{"compound": "zincblende zinc monosulfide", "space_group": "F-43m, No. 216", "system": "temperature: 900, doping: 20", "method": "r2SCAN", "conductivity mass with 10²⁰ electrons per cm³ at 900 K [mₑ]": 0.27, "complexity factor with 10²⁰ electrons per cm³ at 900 K": 0.7, "peak power factor with electrons at 900 K for 10 fs along the best axis [μW/(cm K²)]": 8.7, "conductivity mass with 10²⁰ holes per cm³ at 900 K [mₑ]": 0.83, "complexity factor with 10²⁰ holes per cm³ at 900 K": 4.5, "peak power factor with holes at 900 K for 10 fs along the best axis [μW/(cm K²)]": 86.9}